Q: What does RPBE + harmonic transition-state theory on rescaled r²SCAN geometries and vibrations give for helium diffusing interstitially in tungsten monocarbide [#187] (in the slowest direction, within the (001) plane) (remark: not checked against measurements)?
A: The log10 of the diffusion coefficient in m²/s at 100 °C is -29.7, the log10 of the diffusion coefficient in m²/s at 400 °C is -19.3, the log10 of the diffusion coefficient in m²/s at 800 °C is -14.4, the apparent activation energy of the diffusion coefficient at 400 °C is 1.73 eV and the log₁₀[D₀/(m² s⁻¹)] at 400 °C is -6.3.

Task: estimate the r²SCAN + harmonic transition-state theory result for Cl migration by the interstitial mechanism in Ti2CN [I41/amd] (at rest Cl takes a site of C and pushes that atom out, in the fastest direction, along [001]) (remark: not checked against measurements; the lowest interstitial has a host atom off its site, which may take a high barrier to reach; in the undisturbed crystal it would dissolve less, bind to vacancies much more strongly and perhaps move faster; the small cell strains the interstitial, raising its energy; the small cell strains the saddle, raising its energy; a lower path may have been missed; most of the impurity would be trapped at vacancies, so a measured diffusivity would be lower; reaching this path from the most stable site may cost more).
Answer: log10 of the diffusion coefficient in m²/s at 100 °C -65.0, log10 of the diffusion coefficient in m²/s at 400 °C -39.3, log10 of the diffusion coefficient in m²/s at 800 °C -27.4, apparent activation energy of the diffusion coefficient at 400 °C 4.26 eV and log₁₀[D₀/(m² s⁻¹)] at 400 °C -7.4

Task: estimate the PBEsol + harmonic transition-state theory on rescaled r²SCAN geometries and vibrations result for chlorine diffusing interstitially in iridium monosilicide [#62] (in the fastest direction, along [010]) (remark: not checked against measurements; the small cell strains the interstitial, raising its energy; the small cell strains the saddle, raising its energy; most of the impurity would be trapped at vacancies, so a measured diffusivity would be lower).
Answer: log10 of the diffusion coefficient in m²/s at 100 °C -19.2, log10 of the diffusion coefficient in m²/s at 400 °C -13.8, log10 of the diffusion coefficient in m²/s at 800 °C -11.3, apparent activation energy of the diffusion coefficient at 400 °C 0.89 eV and log₁₀[D₀/(m² s⁻¹)] at 400 °C -7.1

Q: What does RPBE + harmonic transition-state theory on rescaled r²SCAN geometries and vibrations give for phosphorus diffusing interstitially in AlOs [#221] (remark: not checked against measurements; most of the impurity would be trapped at vacancies, so a measured diffusivity would be lower)?
A: The log10 of the diffusion coefficient in m²/s at 100 °C is -13.1, the log10 of the diffusion coefficient in m²/s at 400 °C is -10.0, the log10 of the diffusion coefficient in m²/s at 800 °C is -8.5, the apparent activation energy of the diffusion coefficient at 400 °C is 0.52 eV and the log₁₀[D₀/(m² s⁻¹)] at 400 °C is -6.1.

Task: estimate the RPBE + harmonic transition-state theory on rescaled r²SCAN geometries and vibrations result for hydrogen diffusing interstitially in TaTiN2 [#141] (no tunneling, in the slowest direction, along [001]) (remark: not checked against measurements; the real crystal is probably full of vacancies, unlike this ideal one; most of the impurity would be trapped at vacancies, so a measured diffusivity would be lower).
Answer: log10 of the diffusion coefficient in m²/s at 100 °C -16.5, log10 of the diffusion coefficient in m²/s at 400 °C -11.8, log10 of the diffusion coefficient in m²/s at 800 °C -9.5, apparent activation energy of the diffusion coefficient at 400 °C 0.79 eV and log₁₀[D₀/(m² s⁻¹)] at 400 °C -5.8

Q: What does r²SCAN + harmonic transition-state theory give for argon diffusing interstitially in Al3Ru2 [#139] (in the fastest direction, within the (001) plane) (remark: not checked against measurements; the small cell strains the interstitial, raising its energy; the small cell strains the saddle, raising its energy; a lower path may have been missed; most of the impurity would be trapped at vacancies, so a measured diffusivity would be lower)?
A: The log10 of the diffusion coefficient in m²/s at 100 °C is -16.6, the log10 of the diffusion coefficient in m²/s at 400 °C is -12.2, the log10 of the diffusion coefficient in m²/s at 800 °C is -10.1, the apparent activation energy of the diffusion coefficient at 400 °C is 0.73 eV and the log₁₀[D₀/(m² s⁻¹)] at 400 °C is -6.7.

Task: estimate the r²SCAN + harmonic transition-state theory result for carbon diffusing interstitially in tantalum(III) nitride [#189] (at rest C takes a site of N and pushes that atom out, in the fastest direction, along [001]) (remark: not checked against measurements; the lowest interstitial has a host atom off its site, which may take a high barrier to reach; in the undisturbed crystal it would dissolve less, bind to vacancies much more strongly and perhaps move faster; one saddle of the network is mostly a move of host atoms, with an assumed prefactor; a lower path may have been missed; most of the impurity would be trapped at vacancies, so a measured diffusivity would be lower; reaching this path from the most stable site may cost more).
Answer: log10 of the diffusion coefficient in m²/s at 100 °C -72.2, log10 of the diffusion coefficient in m²/s at 400 °C -43.3, log10 of the diffusion coefficient in m²/s at 800 °C -29.8, apparent activation energy of the diffusion coefficient at 400 °C 4.81 eV and log₁₀[D₀/(m² s⁻¹)] at 400 °C -7.3

Q: What does RPBE + harmonic transition-state theory on rescaled r²SCAN geometries and vibrations give for chlorine diffusing interstitially in molybdenum monophosphide [#187] (on the way Cl takes a site of P and pushes that atom out, in the slowest direction, within the (001) plane) (remark: not checked against measurements; the small cell strains the saddle, raising its energy; one saddle of the network is mostly a move of host atoms, with an assumed prefactor; most of the impurity would be trapped at vacancies, so a measured diffusivity would be lower; reaching this path from the most stable site may cost more)?
A: The log10 of the diffusion coefficient in m²/s at 100 °C is -39.0, the log10 of the diffusion coefficient in m²/s at 400 °C is -24.2, the log10 of the diffusion coefficient in m²/s at 800 °C is -17.3, the apparent activation energy of the diffusion coefficient at 400 °C is 2.47 eV and the log₁₀[D₀/(m² s⁻¹)] at 400 °C is -5.7.

Task: estimate the r²SCAN + harmonic transition-state theory result for carbon diffusing interstitially in vanadium disilicide [#180] (in the fastest direction, within the (001) plane) (remark: not checked against measurements; reaching this path from the most stable site may cost more).
Answer: log10 of the diffusion coefficient in m²/s at 100 °C -22.4, log10 of the diffusion coefficient in m²/s at 400 °C -15.3, log10 of the diffusion coefficient in m²/s at 800 °C -12.0, apparent activation energy of the diffusion coefficient at 400 °C 1.18 eV and log₁₀[D₀/(m² s⁻¹)] at 400 °C -6.5

Task: estimate the r²SCAN+rVV10 + harmonic transition-state theory on rescaled r²SCAN geometries and vibrations result for H migration by the interstitial mechanism in NbSi2 [P6222] (no tunneling, in the fastest direction, along [001]) (remark: not checked against measurements).
Answer: log10 of the diffusion coefficient in m²/s at 100 °C -12.7, log10 of the diffusion coefficient in m²/s at 400 °C -9.6, log10 of the diffusion coefficient in m²/s at 800 °C -8.1, apparent activation energy of the diffusion coefficient at 400 °C 0.54 eV and log₁₀[D₀/(m² s⁻¹)] at 400 °C -5.6

Q: What does r²SCAN + harmonic transition-state theory give for He migration by the interstitial mechanism in ZrN [Fm-3m] (remark: not checked against measurements; most of the impurity would be trapped at vacancies, so a measured diffusivity would be lower)?
A: The log10 of the diffusion coefficient in m²/s at 100 °C is -20.4, the log10 of the diffusion coefficient in m²/s at 400 °C is -14.1, the log10 of the diffusion coefficient in m²/s at 800 °C is -11.1, the apparent activation energy of the diffusion coefficient at 400 °C is 1.05 eV and the log₁₀[D₀/(m² s⁻¹)] at 400 °C is -6.2.

Q: What does RPBE + harmonic transition-state theory on rescaled r²SCAN geometries and vibrations give for fluorine diffusing interstitially in hafnium diboride [#191] (in the fastest direction, within the (001) plane) (remark: not checked against measurements; most of the impurity would be trapped at vacancies, so a measured diffusivity would be lower)?
A: The log10 of the diffusion coefficient in m²/s at 100 °C is -23.4, the log10 of the diffusion coefficient in m²/s at 400 °C is -15.6, the log10 of the diffusion coefficient in m²/s at 800 °C is -12.0, the apparent activation energy of the diffusion coefficient at 400 °C is 1.30 eV and the log₁₀[D₀/(m² s⁻¹)] at 400 °C is -5.9.